Formula & Space group & System & Theory & Remark & Result \\
\hline
SrMgIrGe2 & I-4m2 & neutral Ge-on-Ir antisite, 25-atom cell & r²SCAN+SOC & - & density of states within about 0.4 eV of the Fermi level 0.411 states/eV per atom \\
Ti2VGe2 & P4/mbm & (101) surface, 6.2 Å film & r²SCAN & - & mean distance to the nearest neighbour 2.529 Å; distance between the film's outermost nuclei 5.651 Å; shortest distance between two atoms 2.470 Å \\
Nb$_5$Te$_4$ & I4/m, tetragonal & Ta atom occupying a Nb lattice site (12-fold site), 1-in-15 replacement & HSE06 & doubtful: it includes the strain energy of another functional's geometry & substitution energy 0.2 eV \\
RuCo$_4$Ni$_2$(100) surface & I4mm, tetragonal & thickness t = 6.3 Å & r²SCAN & doubtful: the cells may differ in a second way, such as a distortion that only some of them made, so their differences needn't come from the stated change & net moment 1.4 μB/atom \\
Ga$_5$AlN$_5$As & Cm, monoclinic & neutral missing Ga atom (site 1 of 5), 36 atoms/cell & PBEsol & - & density of states within about 0.4 eV of the Fermi level 0.176 states/eV per atom \\
CrB-type niobium monoboride(100) surface & Cmcm, orthorhombic & thickness t = 6.6 Å & r²SCAN & - & density of states within about 0.2 eV of the Fermi level 0.640 states/eV per atom \\
Ca$_2$RuH$_6$ & Fm$\bar{3}$m, cubic & Li atom occupying a Ca lattice site, 1-in-8 replacement & r²SCAN & - & computed widest gap near the Fermi level 2.629 eV; computed gap between filled and empty levels 0.000 eV \\
cadmium selenide (CdSe) & Pmmn, orthorhombic & (100) slab, thickness t = 4.3 Å & r²SCAN+SOC & doubtful: it includes the strain energy of another functional's geometry & surface energy 0.3 J/m2 \\